Computed values

| Compound | Symmetry | Theory | Remark | B0 [GPa] |
|---|---|---|---|---|
| MgMnNi2C | P4/mmm | r2SCAN | not the ground state; doubtful | 146 |
| Ti3NbSi8 | Cm | PBEsol | - | 149 |
| MgAg2GeSe4 | I-4 | PBEsol | - | 54 |
| Ca2CuGa | #225 | PET-OMat-S (machine-learned potential) | - | 37 |